Calculated properties

At the DFT (PBEsol) level, Ba2AsSbO6 [P4/mmm] shows a volume per atom of 14.0 A^3/atom.